Calculated properties

Formula; Theory; Remark; Result
HCHO* → CH2* + O* on Ru(10-15); harmonic transition-state theory on optB88-vdW//rev-vdW-DF2; the same calculation in rev-vdW-DF2 missed its lab check on barriers; "log₁₀ of the forward rate constant k_f (s⁻¹) at 200 °C 4.9; log₁₀ of the forward rate constant k_f (s⁻¹) at 300 °C 6.3; log₁₀ of the forward rate constant k_f (s⁻¹) at 400 °C 7.2; common logarithm of the rate constant of the back reaction in s⁻¹ per site, at 300 °C and unit coverages -1.5; log10 of the reaction probability per gas-surface collision at 300 °C 0.0"
reaction CH2C(C)O* + O* → CHC(C)O* + OH* on the Mo(111) surface; harmonic transition-state theory on r2SCAN+rVV10//rev-vdW-DF2; "the same calculation in rev-vdW-DF2 missed its lab check on barriers; the barrier may be too low, as DFT didn't follow the whole path"; "base-10 logarithm of the per-site forward rate constant in s⁻¹ at 200 °C and unit coverages 0.3; base-10 logarithm of the per-site forward rate constant in s⁻¹ at 300 °C and unit coverages 2.5; base-10 logarithm of the per-site forward rate constant in s⁻¹ at 400 °C and unit coverages 4.0; common logarithm of the rate constant of the back reaction in s⁻¹ per site, at 300 °C and unit coverages 5.7"